{"formula": "Y5NS5", "sg": "C2/m", "xc": "DFT (r2SCAN)", "width of the photon-energy range with hyperbolic dispersion [eV]": 0.00, "interband ε2 averaged over 800–2500 nm": 3.5}
{"formula": "LuNi5", "sg": "P6/mmm", "xc": "DFT (r2SCAN)", "width of the photon-energy range with hyperbolic dispersion [eV]": 0.00, "interband ε2 averaged over 800–2500 nm": 46}
{"formula": "CaNi5Al7", "sg": "Imm2", "xc": "DFT (r2SCAN)", "width of the photon-energy range with hyperbolic dispersion [eV]": 0.00, "interband ε2 averaged over 800–2500 nm": 49}
{"formula": "CaLaAu2", "sg": "P21/m", "xc": "DFT (r2SCAN)", "width of the photon-energy range with hyperbolic dispersion [eV]": 0.00, "interband ε2 averaged over 800–2500 nm": 35}
{"formula": "Ni2CuZn", "sg": "I4/mmm", "xc": "DFT (r2SCAN)", "width of the photon-energy range with hyperbolic dispersion [eV]": 0.00, "interband ε2 averaged over 800–2500 nm": 26}
{"formula": "LaMg2Sn2", "sg": "I4/mmm", "xc": "DFT (r2SCAN)", "width of the photon-energy range with hyperbolic dispersion [eV]": 0.00, "interband ε2 averaged over 800–2500 nm": 23}
{"formula": "AuZn5", "sg": "Cm", "xc": "DFT (r2SCAN)", "width of the photon-energy range with hyperbolic dispersion [eV]": 0.00, "interband ε2 averaged over 800–2500 nm": 39}
{"formula": "HfPoS", "sg": "P3m1", "xc": "r2SCAN+rVV10", "width of the photon-energy range with hyperbolic dispersion [eV]": 0.15, "interband ε2 averaged over 800–2500 nm": 15}
{"formula": "CaRh3B2", "sg": "P6/mmm", "xc": "DFT (r2SCAN)", "width of the photon-energy range with hyperbolic dispersion [eV]": 0.00, "interband ε2 averaged over 800–2500 nm": 24}
{"formula": "MgAg6", "sg": "R-3m", "xc": "DFT (r2SCAN)", "width of the photon-energy range with hyperbolic dispersion [eV]": 0.00, "interband ε2 averaged over 800–2500 nm": 8.8}
{"formula": "NbWMo3", "sg": "C2/m", "xc": "DFT (r2SCAN)", "width of the photon-energy range with hyperbolic dispersion [eV]": 0.00, "interband ε2 averaged over 800–2500 nm": 31}
{"formula": "CaMgIn", "sg": "P-62m", "xc": "DFT (r2SCAN)", "width of the photon-energy range with hyperbolic dispersion [eV]": 0.67, "interband ε2 averaged over 800–2500 nm": 32}
{"formula": "Ba2Au6ZnAl", "sg": "R-3m", "xc": "DFT (r2SCAN)", "width of the photon-energy range with hyperbolic dispersion [eV]": 0.00, "interband ε2 averaged over 800–2500 nm": 31}
{"formula": "Sc6ZnP2", "sg": "P-62m", "xc": "DFT (r2SCAN)", "width of the photon-energy range with hyperbolic dispersion [eV]": 0.00, "interband ε2 averaged over 800–2500 nm": 21}
{"formula": "Mg8Pt6Sb", "sg": "R-3", "xc": "DFT (r2SCAN)", "width of the photon-energy range with hyperbolic dispersion [eV]": 0.00, "interband ε2 averaged over 800–2500 nm": 43}
{"formula": "Nb2PdPt", "sg": "Cmmm", "xc": "DFT (r2SCAN)", "width of the photon-energy range with hyperbolic dispersion [eV]": 0.00, "interband ε2 averaged over 800–2500 nm": 39}
{"formula": "Ta5Nb", "sg": "Cmmm", "xc": "DFT (r2SCAN)", "width of the photon-energy range with hyperbolic dispersion [eV]": 0.00, "interband ε2 averaged over 800–2500 nm": 13}
{"formula": "Ca4IrAg", "sg": "C2/c", "xc": "DFT (r2SCAN)", "width of the photon-energy range with hyperbolic dispersion [eV]": 0.00, "interband ε2 averaged over 800–2500 nm": 33}
{"formula": "LaPdZn2Si", "sg": "Imm2", "xc": "DFT (r2SCAN)", "width of the photon-energy range with hyperbolic dispersion [eV]": 0.00, "interband ε2 averaged over 800–2500 nm": 30}
{"formula": "MgZn2Ga", "sg": "Cmcm", "xc": "DFT (r2SCAN)", "width of the photon-energy range with hyperbolic dispersion [eV]": 0.00, "interband ε2 averaged over 800–2500 nm": 46}
{"formula": "Ca2Pd4GeSi", "sg": "P-3m1", "xc": "DFT (r2SCAN)", "width of the photon-energy range with hyperbolic dispersion [eV]": 0.00, "interband ε2 averaged over 800–2500 nm": 15}
{"formula": "VSbO2", "sg": "C2/m", "xc": "r2SCAN+U", "width of the photon-energy range with hyperbolic dispersion [eV]": 2.85, "interband ε2 averaged over 800–2500 nm": 17}
{"formula": "LaSc2ZrO", "sg": "P4/mmm", "xc": "DFT (r2SCAN)", "width of the photon-energy range with hyperbolic dispersion [eV]": 0.00, "interband ε2 averaged over 800–2500 nm": 39}
{"formula": "Y2Pd4Al5", "sg": "Fmmm", "xc": "DFT (r2SCAN)", "width of the photon-energy range with hyperbolic dispersion [eV]": 0.00, "interband ε2 averaged over 800–2500 nm": 38}